Calculations on ordered Ta0.75Nb0.25 in No. 225 with r²SCAN yield an interband imaginary permittivity ε″ at 3 eV of 17 and an interband imaginary permittivity ε″ at 5 eV of 18. Calculations on LaMgCo in P-1 with r²SCAN yield a La–Co nearest-neighbor distance of 2.45 angstrom and a Mg–Co nearest-neighbor distance of 2.70 angstrom. Calculations on K3PrP2O8 in No. 11 with r²SCAN yield a 46 component of the elastic stiffness tensor in Voigt notation of -2.0 GPa. Calculations on Mg5Ca2Si8O22F2 in No. 12 with r²SCAN yield an electron density-of-states effective mass of 0.48 m0, an effective DOS Nc (T = 300 K) of 8.3e+18 per cm³, a splitting between the lowest and second-lowest conduction bands of 1.51 eV, an effective mass of holes of 4.4 m0, a density of states effective mass of holes of 6.3 m0 and a VB effective density of states at 300 K of 4e+20 per cm³. With r²SCAN+rVV10 shifted to the HSE06 gap, we obtain for Cs2MgPu2S6 in C2/m a calculated optical absorption onset relative to Eg of 0.19 eV, a photon energy at which the direct absorption coefficient reaches 10 μm⁻¹ of 2.06 eV and a limiting efficiency of a 0.5-micrometre-thick solar cell based on the direct absorption spectrum of 21.5 %. Calculations on the indium selenide In5Se in No. 12 with r²SCAN yield an interband imaginary permittivity ε″ at 3 eV of 12 and an interband imaginary permittivity ε″ at 5 eV of 3.4. Calculations on Gd2S3-type yttrium sesquioxide in No. 62 with r²SCAN yield a mh* (∥ a) of 1.9 m0, a mh* (∥ c) of 2.6 m0 and a mh* (∥ b) of 4.1 m0. Calculations on chromatite (calcium chromate(VI)) with r²SCAN yield a B/G ratio of 2.55, a longitudinal speed of sound of 6.18 km s⁻¹, a transverse elastic wave velocity vt of 3.14 km s⁻¹, an average acoustic velocity of 3.52 km s⁻¹, a Debye temperature TD of 438 K and a theoretical minimum κL of 1.2 W/m-K.